wurtzite AlN in P63mc, Mo on Al's site, charge +1, spin 1, about C3v symmetry, nucleus: Mo with 4 N at 1.96 to 2.06 Å, part of the defect and with the most spin by HSE (remark: transition-metal guests' couplings missed their lab check; the orbital term is left out, and may be large) → smallest-magnitude principal value of the ⁹⁵Mo hyperfine tensor 55.9 MHz, ⁹⁵Mo principal hyperfine coupling constant of intermediate magnitude 82.7 MHz, ⁹⁵Mo hyperfine A-tensor eigenvalue with the largest absolute value 82.7 MHz, core spin-polarisation contribution to A_iso(⁹⁵Mo) 16.3 MHz
rutile (TiO2), Mo-on-Ti substitution (Mo_{Ti}), charge -1, spin 3/2, about D2h symmetry, nucleus: Mo with 6 O at 2.05 to 2.06 Å, part of the defect and with the most spin by HSE (remark: transition-metal guests' couplings missed their lab check; the orbital term is left out, and may be large) → smallest-magnitude principal value of the ⁹⁵Mo hyperfine tensor 77.0 MHz, ⁹⁵Mo principal hyperfine coupling constant of intermediate magnitude 77.9 MHz, ⁹⁵Mo hyperfine A-tensor eigenvalue with the largest absolute value 80.9 MHz, core spin-polarisation contribution to A_iso(⁹⁵Mo) 15.3 MHz